Simulation summary

Crystal	System	Method	Remark	Result
dissociation of adsorbed H2 into 2 adsorbed H atoms on Rh(111) at an EtCp coverage of 2.5 nm⁻²	1.57 nm² cell	harmonic transition-state theory on r2SCAN+rVV10//rev-vdW-DF2	the same calculation in rev-vdW-DF2 missed its lab check on clean surfaces' barriers; the slab's lower magnetic state isn't used	log10 of the reverse rate coefficient in s⁻¹ per surface site at 300 °C, for unit coverages of the reacting species 6.3; log10(sr) at 300 °C, with sr the reactive sticking coefficient without blocking by the layer -0.2
the reaction Ir(CH2CHCH2)(CO)3* + O* → Ir(CH2CHCH)(CO)3* + OH* on Ir(111)	-	harmonic transition-state theory on RPBE//rev-vdW-DF2	-	log10 of the reverse rate coefficient in s⁻¹ per surface site at 300 °C, for unit coverages of the reacting species 0.6
Al(CH3)3Cl(ads) → Al(CH3)2Cl(ads) + CH3(ads) on W(110)	-	harmonic transition-state theory on optB88-vdW//rev-vdW-DF2	the same calculation in rev-vdW-DF2 missed its lab check on barriers; the barrier may be far too high, as the path may not begin at the reactant's lowest pose; the path may not begin at the reactant's pose	log10 of the reverse rate coefficient in s⁻¹ per surface site at 300 °C, for unit coverages of the reacting species -0.9
the reaction MoO((CH3)3CN)* → MoO* + (CH3)3CN* on Mo(110)	-	harmonic transition-state theory on r2SCAN+rVV10//rev-vdW-DF2	the same calculation in rev-vdW-DF2 missed its lab check on barriers; no saddle, and the path may rise further	log10 of the reverse rate coefficient in s⁻¹ per surface site at 300 °C, for unit coverages of the reacting species 10.5
reaction NO* → N* + O* on Sc/Si-terminated ScSi(010) (axes c < a < b)	-	harmonic transition-state theory on RPBE//rev-vdW-DF2	the program warned about an electronic state	log10 of the reverse rate coefficient in s⁻¹ per surface site at 300 °C, for unit coverages of the reacting species -7.7
conversion of surface-bound SiI3OC(CH3)(CHC(CH3)(O)) to surface-bound SiI2OC(CH3)(CHC(CH3)(O)) plus one I adatom on the silicon-terminated (011) face of MnP-type RhSi (b the shortest axis, c the longest)	-	harmonic transition-state theory on optB88-vdW//rev-vdW-DF2	the same calculation in rev-vdW-DF2 missed its lab check on barriers	log10 of the reverse rate coefficient in s⁻¹ per surface site at 300 °C, for unit coverages of the reacting species -3.1; log10 of the fraction of gas-phase collisions with the surface that lead to reaction at 300 °C 0.0
SiH3SiH2SiH2* → SiH2SiH2* + SiH3* on Si-terminated TaSi2(10-12)	-	harmonic transition-state theory on optB88-vdW//rev-vdW-DF2	the same calculation in rev-vdW-DF2 missed its lab check on barriers; an adsorbate has partly split	log10 of the reverse rate coefficient in s⁻¹ per surface site at 300 °C, for unit coverages of the reacting species 2.5
reaction ring-C6* → chain-C6* on Si-terminated tetragonal MoSi2(112)	chain-C6: a chain of bare carbon atoms, ring-C6: a ring of bare carbon atoms	harmonic transition-state theory on RPBE//rev-vdW-DF2	the surface itself rearranges	log10 of the reverse rate constant in s⁻¹ at 300 °C -11.4
the reaction NbF* → Nb* + F* on Si-terminated NbSi2(10-12)	-	harmonic transition-state theory on rev-vdW-DF2	this method missed its lab check on barriers; the surface itself rearranges; the saddle has no imaginary mode on a rigid slab; an earlier saddle may be higher	log10 of the reverse rate coefficient in s⁻¹ per surface site at 300 °C, for unit coverages of the reacting species 13.1
dissociation of adsorbed CH3CH(CH3)CH3 into adsorbed CH3CH(CH2)CH3 and an adsorbed H atom on Al-terminated γ-TiAl(110)	-	harmonic transition-state theory on optB88-vdW//rev-vdW-DF2	the same calculation in rev-vdW-DF2 missed its lab check on barriers; a lower minimum than the products' lies just after the saddle	log10 of the reverse rate coefficient in s⁻¹ per surface site at 300 °C, for unit coverages of the reacting species 1.1
SiH3I(ads) → SiH2I(ads) + H(ads) on Ti5Si3(0001) with mixed Si/Ti termination	-	harmonic transition-state theory on RPBE//rev-vdW-DF2	its magnetic state may differ from rev-vdW-DF2's; the program warned about an electronic state; the barrier may be too low, as DFT didn't follow the whole path; it probably has a faster way to split	log10 of the reverse rate coefficient in s⁻¹ per surface site at 300 °C, for unit coverages of the reacting species 1.4; log10 of the fraction of gas-phase collisions with the surface that lead to reaction at 300 °C 0.0
the reaction CH2CHC* → CHCHC* + H* on Mo/N-terminated β-Mo2N(001)	-	harmonic transition-state theory on rev-vdW-DF2	this method missed its lab check on barriers	log10 of the reverse rate coefficient in s⁻¹ per surface site at 300 °C, for unit coverages of the reacting species 5.9
the reaction Al(CH3CH(CH2)CH3)2* + RuCl4* → Al(CH3CH(CH2)CH3)2Cl* + RuCl3* on Al-terminated RuAl(100)	-	harmonic transition-state theory on rev-vdW-DF2	this method missed its lab check on barriers; a bond is so stretched that an adsorbate may be little more than its pieces; the barrier may be too low, as DFT didn't follow the whole path	log10 of the reverse rate coefficient in s⁻¹ per surface site at 300 °C, for unit coverages of the reacting species 3.9
CH3CHCHC(CH3)O(ads) → CH3CCHC(CH3)O(ads) + H(ads) on NiAl(110) with mixed Al/Ni termination	-	harmonic transition-state theory on RPBE//rev-vdW-DF2	-	log10 of the reverse rate coefficient in s⁻¹ per surface site at 300 °C, for unit coverages of the reacting species 10.2; log10 of the fraction of gas-phase collisions with the surface that lead to reaction at 300 °C -14.9
RuH(PF2)2(PF3)2(ads) → RuH(PF2)2(PF3)(ads) + PF3(ads) on Ru(0001)	-	harmonic transition-state theory on r2SCAN+rVV10//rev-vdW-DF2	the same calculation in rev-vdW-DF2 missed its lab check on barriers; the barrier may be far too high, as the path may not begin at the reactant's lowest pose; the path may not begin at the reactant's pose	log10 of the reverse rate coefficient in s⁻¹ per surface site at 300 °C, for unit coverages of the reacting species 4.0
reaction Co(CH3CH(CH2)CH3)(tmeda)Cl* → Co(tmeda)Cl* + CH3CH(CH2)CH3* on Al/Co-terminated CoAl(110)	tmeda: tetramethylethylenediamine	harmonic transition-state theory on optB88-vdW//rev-vdW-DF2	the same calculation in rev-vdW-DF2 missed its lab check on barriers; the barrier may be far too high, as the path may not begin at the reactant's lowest pose	log10 of the reverse rate coefficient in s⁻¹ per surface site at 300 °C, for unit coverages of the reacting species 1.5
the reaction Co(tmeda)Cl2* + SiI3* → Co(tmeda)Cl* + SiClI3* on Co/Si-terminated CoSi(100)	tmeda: tetramethylethylenediamine	harmonic transition-state theory on optB88-vdW//rev-vdW-DF2	the same calculation in rev-vdW-DF2 missed its lab check on barriers; an adsorbate has partly split; close to its periodic image, so may depend on the cell's size; the barrier may be too low, as DFT didn't follow the whole path; the barrier may be far too high, as the path may not begin at the reactant's lowest pose	log10 of the reverse rate coefficient in s⁻¹ per surface site at 300 °C, for unit coverages of the reacting species 2.4
reaction Ti(cyclo[CCHCHCHCH])* → Ti* + cyclo[CCHCHCHCH]* on Si-terminated C54-TiSi2(111) precovered with 2.2 Ti(Cp) per nm²	1.82 nm² cell	harmonic transition-state theory on r2SCAN+rVV10//rev-vdW-DF2	the same calculation in rev-vdW-DF2 missed its lab check on clean surfaces' barriers; the program warned about an electronic state; only an estimate, as no saddle converged	log10 of the reverse rate coefficient in s⁻¹ per surface site at 300 °C, for unit coverages of the reacting species 10.2
chlorine transfer to the surface (SiH3Cl* → SiH3* + Cl*) on Si-terminated CoSi2(111) with an initial Si adatom density of 16.1 nm⁻²	1.12 nm² cell	harmonic transition-state theory on RPBE//rev-vdW-DF2	-	log10 of the reverse rate coefficient in s⁻¹ per surface site at 300 °C, for unit coverages of the reacting species -3.1; log10 of the fraction of gas-phase collisions with the surface that lead to reaction at 300 °C -13.0
F* + NH3* → HF* + NH2* on Al-terminated Al3Ta(110)	-	harmonic transition-state theory on rev-vdW-DF2	this method missed its lab check on barriers	log10 of the reverse rate coefficient in s⁻¹ per surface site at 300 °C, for unit coverages of the reacting species 8.9
elementary step SiF2N(CH3)2* → N(CH3)2* + SiF2* on Ni-terminated δ-phase Ni2Si(100) (b < a < c setting)	-	harmonic transition-state theory on optB88-vdW//rev-vdW-DF2	the same calculation in rev-vdW-DF2 missed its lab check on barriers; a lower minimum than the products' lies just after the saddle	log10 of the reverse rate coefficient in s⁻¹ per surface site at 300 °C, for unit coverages of the reacting species 8.1
Al(CH3)2* + CuI* → Al(CH3)2I* + Cu* on θ-CuAl2(001) (Al termination)	-	harmonic transition-state theory on r2SCAN+rVV10//rev-vdW-DF2	the same calculation in rev-vdW-DF2 missed its lab check on barriers; the surface itself rearranges	log10 of the reverse rate coefficient in s⁻¹ per surface site at 300 °C, for unit coverages of the reacting species 4.8
cleavage of adsorbed COH into OH* and C* at the CsCl-type RuSi(110) surface terminated by Ru and Si atoms	-	harmonic transition-state theory on RPBE//rev-vdW-DF2	the surface itself rearranges; a lower minimum than the products' lies just after the saddle	log10 of the reverse rate coefficient in s⁻¹ per surface site at 300 °C, for unit coverages of the reacting species 1.2
the reaction AlH(CH3)2F* → Al(CH3)2F* + H* on Al/Ir-terminated IrAl(110)	-	harmonic transition-state theory on rev-vdW-DF2	this method missed its lab check on barriers	log10 of the reverse rate coefficient in s⁻¹ per surface site at 300 °C, for unit coverages of the reacting species 11.0